r²SCAN+rVV10 run on dried amorphous SiO2, with strained, exposed Si and 1.4 free OH per nm², O atom (bonded to H and C) of intact adsorbed HCOOH, coverage 0.69 per nm² (remark: one small patch, and a learned potential made the glass; the surface is metastable, as it has a lower form; at best metastable, as a reacted form is lower) finished: d(O–H) = 0.97 Å, d(O–C) = 1.30 Å, z − z(top heavy atom of the adsorbate-free surface) = 1.9 Å
r²SCAN+rVV10 run on amorphous Al2O3 with a surface OH density of 7.2 nm⁻², surface O atom (bonded to H and 2 Al, and to In of the adsorbate; donating an H bond to O; 1.3 Å below the adsorbate-free surface's top heavy atom) beside intact adsorbed InCl3, 0.90 nm⁻² coverage (remark: one small patch, and a learned potential made the glass; the surface is metastable, as it has a lower form; a bond of the surface opens) finished: d(O–H) = 1.00 Å, distance from O to its nearest bonded Al neighbour = 1.87 Å, largest bonded O–Al distance = 1.95 Å, O–In(ads) bond length = 2.39 Å, H···acceptor distance of the hydrogen bond donated to O = 1.76 Å